At the DFT-PBEsol level, Ga7P4As3 (R3m, rhombohedral) shows an atomic volume of 21.2 Å³ per atom.